Calculations on HfSe₂Cl₂ (P1̄) with rVV10 (remark: without LO-TO splitting) yield a highest-frequency Γ mode without LO–TO splitting of 295 cm-1.